DFT results

tetragonal ZnPd6As (space group P4/mmm) by DFT-r2SCAN -> Bader partial charge averaged over Pd sites -0.13 e, Bader partial charge averaged over Zn sites 0.57 e, Bader partial charge averaged over As sites 0.21 e
CaNi2PaO6 (space group P21) by r2SCAN+U -> Bader partial charge averaged over Ca sites 1.59 e, Bader partial charge averaged over Ni sites 1.33 e, Bader partial charge averaged over Pa sites 2.98 e, Bader partial charge averaged over O sites -1.20 e
monoclinic NpCa2Tl3Se6 (space group C2/m) by r2SCAN+rVV10 -> Bader partial charge averaged over Tl sites 0.57 e, Bader partial charge averaged over Ca sites 1.49 e, Bader partial charge averaged over Np sites 1.86 e, Bader partial charge averaged over Se sites -1.09 e
orthorhombic AlGaCa3Ge2 (space group Imm2) by DFT-r2SCAN -> Bader partial charge averaged over Ca sites 1.37 e, Bader partial charge averaged over Ga sites -1.12 e, Bader partial charge averaged over Al sites 0.92 e, Bader partial charge averaged over Ge sites -1.95 e
Ca2ScPt7Si3 (space group I-4m2) by DFT-r2SCAN -> Bader partial charge averaged over Ca sites 1.45 e, Bader partial charge averaged over Sc sites 1.74 e, Bader partial charge averaged over Pt sites -1.18 e, Bader partial charge averaged over Si sites 1.20 e
hexagonal Sn3Sc5Se (space group P6_3/mcm) by DFT-r2SCAN -> Bader partial charge averaged over Sc sites 1.47 e, Bader partial charge averaged over Sn sites -1.97 e, Bader partial charge averaged over Se sites -1.44 e
Sr7CaMnFe7O24 (space group R3m) by r2SCAN+U -> Bader partial charge averaged over Sr sites 1.63 e, Bader partial charge averaged over Ca sites 1.65 e, Bader partial charge averaged over Mn sites 1.97 e, Bader partial charge averaged over Fe sites 1.97 e, Bader partial charge averaged over O sites -1.20 e
orthorhombic HfZnBa2S5 (space group Cmc2_1) by r2SCAN+rVV10 -> Bader partial charge averaged over Ba sites 1.48 e, Bader partial charge averaged over Zn sites 0.91 e, Bader partial charge averaged over Hf sites 2.26 e, Bader partial charge averaged over S sites -1.23 e
hexagonal SnAlBa (space group P-6m2) by DFT-r2SCAN -> Bader partial charge averaged over Ba sites 1.21 e, Bader partial charge averaged over Al sites 0.70 e, Bader partial charge averaged over Sn sites -1.91 e
tetragonal Ag5Sc4Sr (space group P4/mmm) by DFT-r2SCAN -> Bader partial charge averaged over Sr sites 1.23 e, Bader partial charge averaged over Sc sites 1.54 e, Bader partial charge averaged over Ag sites -1.48 e
monoclinic C6H8N2S4 (space group P2_1/c) by r2SCAN+rVV10 -> Bader partial charge averaged over C sites 0.08 e, Bader partial charge averaged over H sites 0.08 e, Bader partial charge averaged over N sites -0.84 e, Bader partial charge averaged over S sites 0.14 e
monoclinic AgNa2Rb3F9 (space group C2/m) by DFT-r2SCAN -> Bader partial charge averaged over Rb sites 0.91 e, Bader partial charge averaged over Na sites 0.90 e, Bader partial charge averaged over Ag sites 1.71 e, Bader partial charge averaged over F sites -0.69 e
monoclinic Y8C4Bi (space group C2/m) by DFT-r2SCAN -> Bader partial charge averaged over Y sites 1.44 e, Bader partial charge averaged over C sites -2.45 e, Bader partial charge averaged over Bi sites -1.68 e
triclinic C17H15NO4S (space group P-1) by r2SCAN+rVV10 -> Bader partial charge averaged over C sites 0.11 e, Bader partial charge averaged over H sites 0.07 e, Bader partial charge averaged over O sites -1.29 e, Bader partial charge averaged over N sites -1.48 e, Bader partial charge averaged over S sites 3.78 e
Sr2NiH4 (space group Pmmn) by DFT-r2SCAN -> Bader partial charge averaged over Sr sites 1.43 e, Bader partial charge averaged over Ni sites -0.44 e, Bader partial charge averaged over H sites -0.60 e
monoclinic YSiSe3 (space group P2_1/c) by DFT-r2SCAN -> Bader partial charge averaged over Y sites 2.00 e, Bader partial charge averaged over Si sites 1.68 e, Bader partial charge averaged over Se sites -1.23 e
full-Heusler SnPd2Sc by DFT-r2SCAN -> Bader partial charge averaged over Sc sites 1.63 e, Bader partial charge averaged over Pd sites -0.90 e, Bader partial charge averaged over Sn sites 0.17 e
tetragonal Sn9YCa2 (space group P4/mmm) by DFT-r2SCAN -> Bader partial charge averaged over Ca sites 1.33 e, Bader partial charge averaged over Y sites 1.56 e, Bader partial charge averaged over Sn sites -0.47 e
RbCu2MnCl8 (space group P-1) by r2SCAN+U+rVV10 -> Bader partial charge averaged over Rb sites 0.89 e, Bader partial charge averaged over Cu sites 1.02 e, Bader partial charge averaged over Mn sites 1.61 e, Bader partial charge averaged over Cl sites -0.57 e
cubic Lu2Ca (space group Fd-3m) by DFT-r2SCAN -> Bader partial charge averaged over Ca sites 1.30 e, Bader partial charge averaged over Lu sites -0.63 e
tetragonal CrNb3Ta4 (space group P4/mmm) by DFT-r2SCAN -> Bader partial charge averaged over Ta sites 0.00 e, Bader partial charge averaged over Nb sites 0.09 e, Bader partial charge averaged over Cr sites -0.26 e
orthorhombic InAu3Sr4 (space group Pmm2) by DFT-r2SCAN -> Bader partial charge averaged over Sr sites 1.33 e, Bader partial charge averaged over Au sites -1.42 e, Bader partial charge averaged over In sites -1.04 e
rhombohedral AlInPt6Ba2 (space group R-3m) by DFT-r2SCAN -> Bader partial charge averaged over Ba sites 1.39 e, Bader partial charge averaged over Pt sites -0.93 e, Bader partial charge averaged over In sites 0.66 e, Bader partial charge averaged over Al sites 2.12 e
monoclinic MgPbRb2Br6 (space group P2_1/c) by r2SCAN+rVV10 -> Bader partial charge averaged over Rb sites 0.86 e, Bader partial charge averaged over Pb sites 1.21 e, Bader partial charge averaged over Mg sites 1.72 e, Bader partial charge averaged over Br sites -0.77 e